According to DFT-r2SCAN, heavily B-doped ZnO (P6₃mc) at a doping level of 5.9×10²⁰ cm⁻³ (1.39% of Zn replaced) (periodic array of neutral dopants, at the undoped r2SCAN lattice, site symmetry 3m) (remark: not checked against measurements) has a mean nearest-neighbor distance of B of 1.530 Å, a shortest nearest-neighbor distance of B of 1.527 Å, a longest nearest-neighbor distance of B of 1.531 Å, a displacement of B from the lattice site of 0.02 Å and a mean nearest-neighbor distance of the replaced atom in the undoped host of 1.973 Å.